hexagonal wurtzite Al$_{0.67}$Sc$_{0.33}$N(0001) slab between the Ti-terminated (111) surfaces of two TiN electrodes shorted together, t = 10 cation layers, cation-ordered alloy (minority species in zigzag chains), TiN (B1) strained to lattice-match the film, abrupt monodomain model, P directed away from this interface by r2SCAN+rVV10 (remark: not checked against measurements; the electrode is strained by up to 5.6%) → areal density of contacts from the film's N to the electrode's Ti 25.3 per nm², shortest length of contacts from the film's N to the electrode's Ti 2.22 Å, mean length of contacts from the film's N to the electrode's Ti 2.30 Å, areal density of contacts from the film's Al to the electrode's Ti 14.5 per nm², shortest length of contacts from the film's Al to the electrode's Ti 2.63 Å, mean length of contacts from the film's Al to the electrode's Ti 2.87 Å